Ba₆Te₃SeS₂ [C2/m], N on the Te site (N(Te)), 4g position, fractional coordinates 0, 0.34, 0, growth environment where the defect forms most readily by r2SCAN+rVV10 with HSE06 band edges -> defect formation energy with E_F halfway between the VBM and CBM 2.24 eV
RuZrBa₃O₇(103) slab [I4mm], O-terminated, with Ba and ZrO beneath and, on the other side, O-terminated, with RuO beneath by DFT (r2SCAN) -> mean specific surface energy 1.28 J/m², tensile surface stress averaged over both faces and all in-plane directions 0.6 N/m
SrZn₂As₂O₈ [P2₁/c], N on the O site (N(O)), Wyckoff 4e, fractional coordinates (0.28, 0.63, 0.0), defect formation energy minimized over allowed chemical potentials by r2SCAN with HSE06 band edges -> defect formation energy with E_F halfway between the VBM and CBM 3.62 eV
GaSc₃O₆ [R3̄], vacancy on the O sublattice (V(O)), 18f (0.03, 0.21, 0.4) by r2SCAN with HSE06 band edges (remark: further charges may be stable) -> (2+/+) thermodynamic transition level above the valence band edge 3.39 eV, (2+/+) thermodynamic transition level below the conduction band edge 2.87 eV, (+/0) thermodynamic transition level above the valence band edge 3.59 eV, (+/0) thermodynamic transition level below the conduction band edge 2.68 eV
rhombohedral AlLaO₃, interstitial Ni diffusion, doubly positive by DFT (r2SCAN) (remark: At the highest saddle the closed shell isn't the lowest electronic state; If the spin changes on the way, to 2 unpaired electrons, the barrier in r2SCAN could be as low as 2.36 eV; If the spin changes on the way, to 2 unpaired electrons, the barrier in HSE06 could be as low as 2.08 eV) -> ΔE_m ([1 2 1̄] direction) 3.05 eV, upper limit of the migration energy for three-dimensional diffusion 3.15 eV
Zn₅Au₄Ir(101) slab [P4/mmm], AuZn-terminated, with AuZn and IrZn beneath by DFT (r2SCAN) -> isotropic surface stress f (tensile positive) 2.2 N/m
beta-WB [Cmcm], (010) surface, ending in B over W by DFT (r2SCAN) -> vertical relaxation of surface boron (negative towards the centre of the slab) -0.24 Å
PtCu₂Y₂Ba₃O₁₀ [C2/m], neutral vacancy on the Ba sublattice (V(Ba)), Wyckoff 4i, x = 0.15, y = 0, z = 0.54, barium-rich growth by DFT (r2SCAN) -> energy of formation 7.05 eV